DFT results

r2SCAN+rVV10 predicts that selenium incorporated on the tellurium sublattice (site 6 of 7) in W4STe7 (space group Pm, No. 6) (1 in every 14 substituted) has an a of 6.014 angstrom, a lattice constant b of 3.473 angstrom, a lattice constant c of 14.09 angstrom, an average nearest-neighbor distance at the 3-coordinate dopant site of 2.549 angstrom and a change in cell volume per atom of -1.184 %.
PBEsol predicts that the (110) facet of CoFe (space group Pm-3m, No. 221) (d_slab = 9.9 Å) has a magnetic moment per atom of 2.2 μ_B/atom.
HSE06+D3(BJ) predicts that sulfur incorporated on the tellurium sublattice (3-fold site) in In3Te4 (space group R-3m, No. 166) (1 in every 16 substituted) has a substitution energy E_sub of -0.5 eV.
GFN1-xTB (tight binding) predicts that Pd8Ag (space group C2/m, No. 12) has an average volume per atom of 16 A^3/atom.